Simulation summary

At the DFT-PBEsol level, a Zn dopant on a Mg site in inverse spinel Fe2MgO4 (#74) (1 in 4) shows a lattice parameter a of 5.866 Å, a length of lattice vector b of 5.866 Å, a unit-cell parameter c of 8.579 Å, a mean dopant-site bond length (CN = 4) of 1.968 Å and a relative change in mean atomic volume of -0.241 %. At the DFT-PBE level, Mg2SSe (#115) shows a lattice parameter a of 4.132 Å and a unit-cell parameter c of 5.835 Å.